formula, case, theory, remark, ⁹³Nb quadrupolar coupling constant (CQ) [MHz]
monoclinic ZrO₂, "(Cl_O–Nb_Zr) defect complex, charge +1, spin 1/2, on the O site with 3 Zr at a mean 2.09 Å, about C1 symmetry, nucleus: Nb with 6 O at 2.03 to 2.20 Å and 1 Cl at 2.37 Å, part of the defect and with the most spin", PBEsol on HSE06 geometries, not checked against measurements, 63.5